| Formula | Space group | Case | Functional | Result |
|---|---|---|---|---|
| SnBa₂ | Pnma | (010) face, 11.4 Å slab | HSE03 | calculated E_gap 0.35 eV |
| AlIn₂Sc₂N₅ | Imm2 | - | DFT-PBE | mean atomic volume 11.6 Å3/atom |
| chalcopyrite MgSiAs₂ | I4̄2d | neutral As-site vacancy (VAs), vs. pure elements, 32 atoms/cell | SevenNet-l3i5 (machine-learned potential) | formation energy E_f 2.18 eV |
| Zn₄CaSrP₄ | C2/m | - | DFT-r2SCAN | direction-averaged hole mass mh (harmonic mean) 0.239 mₑ; enthalpy of mixing ΔH_mix from the P3̄m1 end members CaZn₂P₂ and SrZn₂P₂ 5.942 meV atom⁻¹ |
| MnZnF2Cl2 | Cmmm | (100) surface, 6.8 Å film | DFT-PBEsol | total magnetic moment per atom 0.83 μ_B/atom |
| α-MoO3 | Pnma | sheet, 2 layers | r2SCAN+rVV10 | mean distance to the closest neighbouring atom 1.759 Å; thickness between the outermost atoms 13.20 Å; average interlayer distance d 6.944 Å |
| BiSbTe3 | P2/m | sheet, 2 layers | optB88-vdW | calculated E_gap 0.46 eV |
| GaP | - | (110)-cut slab, t ≈ 8 Å, outermost P atoms replaced with N | DFT-PBEsol | VBM depth below vacuum 5.05 eV |